| crystal | space group | system | functional | result | expt. |
|---|---|---|---|---|---|
| rhombohedral NbKO3 | - | biaxially strained by +1% in the (0001) plane | r2SCAN | lowest optical-branch frequency at the BZ center (negative for an imaginary mode) 175.7 cm-1; ⟨ε∞⟩ 4.769; direction-averaged n(0) 2.184; birefringence (ne − no) -0.120 | unstrained NbKO3 (Amm2): electronic permittivity = 4.69, refractive index = 2.3; unstrained NbKO3 (orthorhombic, Amm2): size of the birefringence = 0.1323 (single crystal, at 1064 nm) |
| WSi2C3 | Imm2 | - | PET-OMat-S (machine-learned potential) | lowest optical-branch frequency at the BZ center (negative for an imaginary mode) 146.0 cm-1 | - |
| Sn3InC3N | Pm | - | PBEsol | lowest optical-branch frequency at the BZ center (negative for an imaginary mode) 92.25 cm-1 | - |
| PbGeSi6 | Cm | - | r2SCAN | lowest optical-branch frequency at the BZ center (negative for an imaginary mode) 53.33 cm-1 | - |
| Al7P3Bi2Sb2 | R3m | - | PBEsol | lowest optical-branch frequency at the BZ center (negative for an imaginary mode) 24.83 cm-1 | - |
| AlIn2ScO6 | C2/m | - | MACE-MPA-0+D3(BJ) (machine-learned potential) | lowest optical-branch frequency at the BZ center (negative for an imaginary mode) 51.71 cm-1 | - |
| AuAgCu2 | P2/m | keeping the Pd2AgAu lattice | SevenNet-0 (machine-learned potential) | lowest optical-branch frequency at the BZ center (negative for an imaginary mode) 43.22 cm-1 | - |
| SnTe | R-3m | keeping the PtTe lattice | rVV10 | lowest optical-branch frequency at the BZ center (negative for an imaginary mode) 117.3 cm-1 | - |
| GaPdBaSi2 | I4mm | - | HSE06 | lowest optical-branch frequency at the BZ center (negative for an imaginary mode) 78.12 cm-1 | - |
| AlGaZn3S6 | R3m | - | PET-OMAD-S+D3(BJ) (machine-learned potential) | lowest optical-branch frequency at the BZ center (negative for an imaginary mode) 40.65 cm-1 | - |
| AlGa4BN6 | R3 | - | PBEsol | lowest optical-branch frequency at the BZ center (negative for an imaginary mode) 160.0 cm-1; ⟨ε∞⟩ 5.591; direction-averaged n(0) 2.365; birefringence (ne − no) 0.066 | - |
| B1 InSe | - | +3% [001] uniaxial strain | PET-OMAD-S (machine-learned potential) | lowest optical-branch frequency at the BZ center (negative for an imaginary mode) 57.35 cm-1 | - |
| YRu2Ge2 | I4/mmm | - | HISS | lowest optical-branch frequency at the BZ center (negative for an imaginary mode) 117.7 cm-1 | - |
| CuAgPb2N2O2 | Pm | - | r2SCAN | lowest optical-branch frequency at the BZ center (negative for an imaginary mode) -26.93 cm-1 | - |
| AgK2I2Br | Immm | keeping the K2NaI2Br lattice | r2SCAN | lowest optical-branch frequency at the BZ center (negative for an imaginary mode) -54.89 cm-1; ⟨ε∞⟩ 3.232; direction-averaged n(0) 1.798 | - |
| TiTaSi2C4 | P3m1 | - | PBEsol | lowest optical-branch frequency at the BZ center (negative for an imaginary mode) 71.50 cm-1 | - |